{"compound": "NaBaTaVO6", "space_group": "P4/nmm", "method": "r²SCAN", "formation enthalpy [eV atom⁻¹]": -2.90}
{"compound": "alpha-MnTe", "space_group": "P63/mmc", "method": "r2SCAN+rVV10", "formation enthalpy [eV atom⁻¹]": -0.56, "experiment": "formation enthalpy = -111.3 kJ/mol (NiAs type)"}
{"compound": "monoclinic Rh2Si2Se", "space_group": "P2/m", "method": "r2SCAN+rVV10", "formation enthalpy [eV atom⁻¹]": -0.68}
{"compound": "tetragonal Be4SiP4", "space_group": "P-42m", "method": "SCAN", "formation enthalpy [eV atom⁻¹]": -0.36}
{"compound": "Ti5Co2AgC5", "space_group": "Pmma", "method": "PBEsol", "formation enthalpy [eV atom⁻¹]": -0.58}
{"compound": "orthorhombic Ni3BiN", "space_group": "Cmcm", "method": "r2SCAN+rVV10", "formation enthalpy [eV atom⁻¹]": 0.01}
{"compound": "orthorhombic InZrN", "space_group": "Pnma", "method": "r²SCAN", "formation enthalpy [eV atom⁻¹]": -0.62}
{"compound": "zinc-blende InP", "method": "r2SCAN+rVV10", "formation enthalpy [eV atom⁻¹]": -0.35, "experiment": "formation enthalpy = -88.7 kJ/mol, or -0.46 eV/atom (298 K)"}
{"compound": "monoclinic LuNiO2", "space_group": "P2_1/m", "method": "r2SCAN+U", "formation enthalpy [eV atom⁻¹]": -2.47}
{"compound": "orthorhombic Li5BO4", "space_group": "Pmmn", "method": "r²SCAN", "formation enthalpy [eV atom⁻¹]": -2.24}
{"compound": "trigonal HfTiMnNiSi2", "space_group": "P31m", "method": "r2SCAN+rVV10", "formation enthalpy [eV atom⁻¹]": -0.74}
{"compound": "rhombohedral NiGaO3", "space_group": "R3", "method": "r2SCAN+U", "formation enthalpy [eV atom⁻¹]": -1.54}
{"compound": "Ni2HfZrS6", "space_group": "P2/m", "method": "r2SCAN+rVV10", "formation enthalpy [eV atom⁻¹]": -1.23}
{"compound": "monoclinic LaNiB", "space_group": "P2_1/c", "method": "r²SCAN", "formation enthalpy [eV atom⁻¹]": -0.40}
{"compound": "monoclinic RuV2O5", "space_group": "C2/c", "method": "HSE06", "formation enthalpy [eV atom⁻¹]": -2.14}
{"compound": "tetragonal LaFeGeH", "space_group": "P4/nmm", "method": "PBEsol", "formation enthalpy [eV atom⁻¹]": -0.59}
{"compound": "cubic CsAuSn2", "space_group": "Fd-3m", "method": "r²SCAN", "formation enthalpy [eV atom⁻¹]": -0.32}
{"compound": "orthorhombic CaPdAs", "space_group": "Pnma", "method": "r²SCAN", "formation enthalpy [eV atom⁻¹]": -1.04}
{"compound": "tetragonal Ba4CaGe", "space_group": "P4/nmm", "method": "r²SCAN", "formation enthalpy [eV atom⁻¹]": -0.35}
{"compound": "CoGaNbS4", "space_group": "Pc", "method": "r2SCAN+rVV10", "formation enthalpy [eV atom⁻¹]": -0.91}
{"compound": "monoclinic PtSc2S4", "space_group": "P2_1/c", "method": "r2SCAN+rVV10", "formation enthalpy [eV atom⁻¹]": -1.59}
{"compound": "orthorhombic Ti2RuO6", "space_group": "Pmn2_1", "method": "r2SCAN+U", "formation enthalpy [eV atom⁻¹]": -2.60}
{"compound": "orthorhombic Li4HgS3", "space_group": "Amm2", "method": "HSEsol", "formation enthalpy [eV atom⁻¹]": -1.14}
{"compound": "orthorhombic NaSr2Al5P", "space_group": "Imm2", "system": "NSP calculation", "method": "r²SCAN", "formation enthalpy [eV atom⁻¹]": -0.30}
{"compound": "tetragonal Na4CrF6", "space_group": "P4/mmm", "method": "r2SCAN+U", "formation enthalpy [eV atom⁻¹]": -2.56}
{"compound": "Ti2MoFe6", "space_group": "I41/amd", "method": "r²SCAN", "formation enthalpy [eV atom⁻¹]": -0.07}
{"compound": "tetragonal V5Pd2Au4", "space_group": "I4/mmm", "method": "r²SCAN", "formation enthalpy [eV atom⁻¹]": -0.13}
{"compound": "TiSn2As4", "space_group": "R-3m", "method": "r2SCAN+rVV10", "formation enthalpy [eV atom⁻¹]": -0.13}
{"compound": "rhombohedral LiCaCu3Ru3O12", "space_group": "R-3", "method": "r2SCAN+U", "formation enthalpy [eV atom⁻¹]": -1.40}
{"compound": "trigonal InTaN", "space_group": "P-3m1", "method": "r²SCAN", "formation enthalpy [eV atom⁻¹]": -0.33}
{"compound": "CuPdO2", "space_group": "Pmna", "method": "r2SCAN+U+rVV10", "formation enthalpy [eV atom⁻¹]": -0.76}
{"compound": "cubic Cs4SiTe4", "space_group": "P-43m", "method": "r²SCAN", "formation enthalpy [eV atom⁻¹]": -0.99}